Calculated properties

crystal & case & theory & remark & final KE of the retained atoms (t = 327 fs) [eV] & final potential energy gain after 327 fs [eV] & energy extracted by the damping forces emulating the rest of the solid over the whole 327 fs run [eV] \\
\hline
initially bare monoclinic HfO2(-111), after adding 10.7 HF per nm² & one impact of a neutral 25 eV Ar atom, incident along the normal, on a line that passes 1.26 Å from H 0.3 Å below the top and 1.79 Å from F 0.2 Å below the top, slab at 0 K & r2SCAN molecular dynamics & the total energy wasn't well conserved; one trajectory, not a mean & 5.82 & 10.83 & 5.34 \\